Simulation summary

[PET-OMat-S+D3(BJ) (machine-learned potential)] In2Ga3P2Sb3 (space group Cm), (010) surface, 8.5 Å film: γ_surf = 0.64 J m⁻²
[PET-OMAD-S (machine-learned potential)] Pt4Au (space group I4/m), (101) surface, 10.0 Å film: γ_surf = 1.94 J m⁻²